Calculations on the 12 O atoms (those within 4 Å of the defect) at an O vacancy (charge +2; the missing O was bonded to 2 In and 1 Ga; nearest metals In at 2.2 Å, Ga at 2.8 Å, In at 3.0 Å, Zn at 3.2 Å and Ga at 3.3 Å) in a-InGaZnO (In:Ga:Zn = 1:3:2) with r2SCAN meta-GGA (remark: not checked against measurements; a learned potential made the glass; without the cell's charged background, about 0.2 eV higher per unit of positive charge) yield an initial-state ⟨EB(defect) − EB(no defect)⟩ for the O 1s level of the same atoms of 0.16 eV.
With r2SCAN meta-GGA, we obtain for the 20 O atoms (those within 4 Å of the defect) at an O vacancy holding two H (charge 0; as two H on metals; the missing O was bonded to 3 Ga; nearest metals Ga at 2.0 Å, Ga at 2.1 Å, Ga at 2.5 Å, Ga at 3.4 Å and In at 3.5 Å) in amorphous In-Ga oxide (In:Ga = 1:5) (remark: not checked against measurements; a learned potential made the glass) an initial-state ⟨EB(defect) − EB(no defect)⟩ for the O 1s level of the same atoms of -0.09 eV.
Calculations on the 12 O atoms (those within 4 Å of the defect) at an O vacancy (charge 0; the missing O was bonded to 3 In and 1 Ga; nearest metals Ga at 1.8 Å, In at 2.0 Å, In at 2.0 Å, In at 2.8 Å and In at 3.6 Å) in amorphous indium gallium oxide with an atomic In:Ga ratio of 1:2 with r2SCAN meta-GGA (remark: not checked against measurements; a learned potential made the glass) yield an initial-state ⟨EB(defect) − EB(no defect)⟩ for the O 1s level of the same atoms of 0.02 eV.
With r2SCAN meta-GGA, we obtain for the 12 non-hydroxyl O atoms (those within 4 Å of the defect) at interstitial H (charge +1; as a hydroxyl; nearest metals In at 2.4 Å, In at 2.6 Å, In at 2.6 Å, In at 2.8 Å and In at 2.9 Å) in amorphous In-Ga oxide (In:Ga = 3:1) (remark: not checked against measurements; a learned potential made the glass; without the cell's charged background, about 0.2 eV higher per unit of positive charge) an initial-state ⟨EB(defect) − EB(no defect)⟩ for the O 1s level of the same atoms of 0.14 eV.
Calculations on the 14 non-hydroxyl O atoms (those within 4 Å of the defect) at interstitial H (charge +1; as a hydroxyl; nearest metals Ga at 2.3 Å, Zn at 2.6 Å, Zn at 2.6 Å, Ga at 3.0 Å and Zn at 3.3 Å) in amorphous gallium zinc oxide with an atomic Ga:Zn ratio of 2:1 with r2SCAN meta-GGA (remark: not checked against measurements; a learned potential made the glass; without the cell's charged background, about 0.2 eV higher per unit of positive charge) yield an initial-state ⟨EB(defect) − EB(no defect)⟩ for the O 1s level of the same atoms of 0.04 eV.
Calculations on the 12 O atoms (those within 4 Å of the defect) at an O vacancy (charge +2; the missing O was bonded to 1 In, 1 Ga and 2 Zn; nearest metals Ga at 2.1 Å, Zn at 2.4 Å, In at 2.6 Å, Zn at 2.8 Å and In at 3.1 Å) in a-InGaZnO (In:Ga:Zn = 2:1:2) with r2SCAN meta-GGA (remark: not checked against measurements; a learned potential made the glass; includes a lasting rearrangement of the glass; without the cell's charged background, about 0.2 eV higher per unit of positive charge) yield an initial-state ⟨EB(defect) − EB(no defect)⟩ for the O 1s level of the same atoms of 0.15 eV.
With r2SCAN meta-GGA, we obtain for the 14 O atoms (those within 4 Å of the defect) at an O vacancy (charge 0; the missing O was bonded to 4 In; nearest metals In at 1.8 Å, In at 1.9 Å, In at 2.4 Å, In at 2.5 Å and Ga at 3.5 Å) in amorphous In-Ga oxide (In:Ga = 2:1) (remark: not checked against measurements; a learned potential made the glass) an initial-state ⟨EB(defect) − EB(no defect)⟩ for the O 1s level of the same atoms of 0.05 eV.
Calculations on the 10 O atoms (those within 4 Å of the defect) at an O vacancy (charge +2; the missing O was bonded to 3 In and 1 Zn; nearest metals Zn at 2.1 Å, In at 2.3 Å, In at 2.4 Å, In at 2.6 Å and Ga at 3.8 Å) in amorphous In-Ga-Zn oxide (In:Ga:Zn = 3:1:1) with r2SCAN meta-GGA (remark: not checked against measurements; a learned potential made the glass; without the cell's charged background, about 0.2 eV higher per unit of positive charge) yield an initial-state ⟨EB(defect) − EB(no defect)⟩ for the O 1s level of the same atoms of 0.35 eV.
With r2SCAN meta-GGA, we obtain for the 12 O atoms (those within 4 Å of the defect) at an O vacancy (charge +2; the missing O was bonded to 2 In and 2 Zn; nearest metals Zn at 2.1 Å, In at 2.4 Å, Zn at 2.5 Å, In at 2.7 Å and In at 3.2 Å) in amorphous In-Zn oxide (In:Zn = 2:1) (remark: not checked against measurements; a learned potential made the glass; without the cell's charged background, about 0.2 eV higher per unit of positive charge) an initial-state ⟨EB(defect) − EB(no defect)⟩ for the O 1s level of the same atoms of 0.33 eV.
With r2SCAN meta-GGA, we obtain for the 12 O atoms (those within 4 Å of the defect) at interstitial H (charge -1; as H on metal; nearest metals In at 1.8 Å, Zn at 1.8 Å, Zn at 2.8 Å, Zn at 2.9 Å and Zn at 3.0 Å) in amorphous indium zinc oxide with an atomic In:Zn ratio of 1:5 (remark: not checked against measurements; a learned potential made the glass; usually not the lowest form at this charge; without the cell's charged background, about 0.2 eV higher per unit of positive charge) an initial-state ⟨EB(defect) − EB(no defect)⟩ for the O 1s level of the same atoms of -0.20 eV.
With r2SCAN meta-GGA, we obtain for the 21 O atoms (those within 4 Å of the defect) at an O vacancy holding two H (charge 0; as two H on metals; the missing O was bonded to 2 In and 1 Zn; nearest metals Zn at 1.9 Å, In at 2.2 Å, In at 2.4 Å, Zn at 3.2 Å and In at 3.4 Å) in amorphous indium zinc oxide with an atomic In:Zn ratio of 5:1 (remark: not checked against measurements; a learned potential made the glass; the structure isn't a minimum in HSE06) an initial-state ⟨EB(defect) − EB(no defect)⟩ for the O 1s level of the same atoms of 0.04 eV.